Simulation summary

B1 MgO, magnesium-site gallium (Ga_Mg) / r2SCAN meta-GGA (remark: this charge state isn't settled) / nearest-neighbour distance d_NN of Ga (neighbour: O), charge 0: 2.18 angstrom / Ga dopant offset from the lattice site at q = 0: 0.00 angstrom
ferroelectric NbLiO3, lithium-site gallium (Ga_Li) / HSE06 hybrid DFT / nearest-neighbour distance d_NN of Ga (neighbour: O), charge +2: 1.95 angstrom / Ga dopant offset from the lattice site at q = +2: 0.10 angstrom / nearest-neighbour distance d_NN of Ga (neighbour: O), charge +1: 1.95 angstrom / Ga dopant offset from the lattice site at q = +1: 0.11 angstrom